DFT results

crystal & case & theory & remark & surface stress f along the 5.23 Å cell axis (f > 0 for tension) [N/m] & surface stress perpendicular to the 5.23 Å cell edge (tensile positive) [N/m] & shear surface stress along the 5.23 Å cell edge (absolute value) [N/m] \\
\hline
vacuum-separated ZrO2 (-101) slab containing 8 cation layers and constructed from the monoclinic structure (space group P21/c) & exchange of one O for 2 F on both faces, 2 per face per 35 Å² cell & r2SCAN+rVV10 & not checked against measurements & -1.32 & 0.70 & 0.01 \\